Calculated properties

[DFT (r2SCAN)] EuLiBS3 (Pnma, #62): nearest neighbours (B–S) = 1.83 Å, nearest neighbours (Li–S) = 2.43 Å, nearest neighbours (Eu–S) = 2.95 Å
[DFT (r2SCAN)] Nb3TiN4 (Pm-3m, #221): mean Bader basin volume (Ti) = 8.3 Å³, mean Bader basin volume (Nb) = 10.8 Å³, mean Bader basin volume (N) = 10.8 Å³
[DFT (r2SCAN)] Co3V2Si (P63/mmc, #194): theoretical band gap = 0.00 eV
[DFT (r2SCAN)] RhZrMg (Pnma, #62): quadrupole coupling size (Zr) = 18.7 MHz, highest NQR line (Zr) = 5.59 MHz, field gradient Vzz (Rh) = 8.73 ×10²¹ V/m², field gradient's asymmetry (Rh) = 0.81
[DFT (r2SCAN)] Au4AgY (F-43m, #216): states at the Fermi level per eV per atom of its element (Y 4d) = 1.06, states at the Fermi level per eV per atom of its element (Ag 4d) = 0.015, states at the Fermi level per eV per atom of its element (Au 5d) = 0.14
[r2SCAN+U] PaNiF6 (Fm-3m, #225): volume = 18.5 Å³/atom
[DFT (r2SCAN)] Bi5O2S5 (C2/m, #12): electrons per atom (filled shells, Bi 6s) = 1.9, band centre from the Fermi level (filled shells, Bi 6s) = -11.13 eV, electrons per atom (filled shells, Bi 6p) = 1.8, band centre from the Fermi level (filled shells, Bi 6p) = -4.74 eV, electrons per atom (filled shells, O 2p) = 4.9, band centre from the Fermi level (filled shells, O 2p) = -4.58 eV
[DFT (r2SCAN)] Sr2Rh2Cd (Immm): states at the Fermi level = 0.56 per eV per atom
[DFT (r2SCAN)] ZnYLiP2 (P3m1, #156): formation energy = -1.11 eV/atom
[DFT (r2SCAN)] ReTmNa2N4 (Pmn21, #31): electron mass (along a) = 1.8 m_e, electron mass (along b) = 3.2 m_e, electron mass (along c) = 3.3 m_e
[DFT (r2SCAN)] Au2AgNb (P4/mmm, #123): interband ε2 (0.5 eV) = 68, interband ε2 (0.75 eV) = 36, interband ε2 (1 eV) = 36, interband ε2 (1.25 eV) = 30, interband ε2 (1.5 eV) = 26, interband ε2 (2 eV) = 17
[DFT (r2SCAN)] Ba3SrRe2O9 (P63/m): hole mass (in the ab plane) = 3.0 m_e, hole mass (along c) = 2.6 m_e